Calculations on the point defect H_i in monoclinic Mg2Si2As3P (No. 5) with r2SCAN with HSE06 band edges yield a transition level (-1/+1) above E_v of 1.19 eV and a transition level (-1/+1) below E_c of 0.64 eV.
With r2SCAN with HSE06 band edges, we obtain for the point defect K_Ba in hexagonal BaZn(CO3)F2 (No. 176) (remark: further charges may be stable) an acceptor ionization energy (-1/0) of 1.39 eV and an acceptor level (-1/0) below E_c of 5.75 eV.
Calculations on the point defect V_Ca in orthorhombic SrCaSi (No. 62) with HSE06 yield a transition level (+3/+4) above E_v of 0.08 eV, a transition level (+3/+4) below E_c of 0.78 eV, a triple donor level (+2/+3) above E_v of 0.25 eV, a triple donor level (+2/+3) below E_c of 0.61 eV, a transition level (-2/+2) above E_v of 0.28 eV and a transition level (-2/+2) below E_c of 0.58 eV.
With r2SCAN, we obtain for the S_Ge–Bi_Ge center in diamond-cubic Ge a transition level (-1/+1) above E_v of 0.48 eV.
Calculations on F on Se's site in Cu2CdSnTeSe3 (Cm) (site 2a at 0.88 0 0.77) with r2SCAN+rVV10 with HSE06 band edges yield a transition level (-1/+1) above E_v of 0.39 eV and a transition level (-1/+1) below E_c of 0.20 eV.
With DD-RSH-CAM, we obtain for the point defect N_i in wurtzite-derived Mg2PN3 an acceptor ionization energy (-1/0) of 2.86 eV, an acceptor level (-1/0) below E_c of 3.16 eV, a transition level (-3/-1) above E_v of 5.23 eV and a transition level (-3/-1) below E_c of 0.79 eV.
With DD-RSH-CAM, we obtain for the point defect C_As in rhombohedral ZnAlAsSe (No. 160) an acceptor ionization energy (-1/0) of 0.08 eV and an acceptor level (-1/0) below E_c of 2.76 eV.
With HSE06, we obtain for the point defect Co_Al in 4H-AlN (No. 186) (Wyckoff position 2b at (1/3, 2/3, 0.25)) a donor level (0/+1) above E_v of 0.69 eV, a donor ionization energy (0/+1) of 4.61 eV, an acceptor ionization energy (-1/0) of 2.10 eV and an acceptor level (-1/0) below E_c of 3.21 eV.
With HSE06, we obtain for the point defect In_Ge in hexagonal Ca3Ge4 (No. 176) (Wyckoff position 6h (0.37, 0.06, 0.25)) an acceptor ionization energy (-1/0) of 0.40 eV and an acceptor level (-1/0) below E_c of 0.30 eV.
With PBE0, we obtain for the V_O–F_O center in cubic MgO (No. 225) (remark: at or just beyond a band edge in HSE06) a donor level (0/+1) above E_v of 6.97 eV and a donor ionization energy (0/+1) of 0.31 eV.
With HSE06, we obtain for the point defect Mo_As in alpha-quartz-type GaAsO4 (No. 152) a donor level (0/+1) above E_v of 4.31 eV, a donor ionization energy (0/+1) of 1.10 eV, an acceptor ionization energy (-1/0) of 4.80 eV and an acceptor level (-1/0) below E_c of 0.61 eV.
With PBE0, we obtain for La on Zr's site next to N on O's site in ZrSiO4 (I41/amd) (remark: La_Zr–N_O(+3) may not be converged; the host may rearrange around La_Zr–N_O(+3)) a transition level (+1/+3) above E_v of 1.71 eV.